Calculated properties

At the DFT-LDA level, Zn₄Al (R3̄m, no. 166) shows a calculated Eg of 0.00 eV.
According to HSE06 hybrid DFT, the (101) face of WNi₃Zn₂ (P4/mmm, no. 123) (10.3 Å thick) has a DOS within ~0.2 eV of EF of 0.400 states/eV per atom.
According to r2SCAN meta-GGA, a neutral Co vacancy (V_Co) in WRuCo₂ (P4/mmm, no. 123) (32-atom simulation cell, with respect to the elemental phases) has a defect formation energy of 2.30 eV.
According to HSEsol, the (110) surface of CaAg2In (Fm-3m) (9.8 Å film) (remark: doubtful) has a work function of 3.25 eV.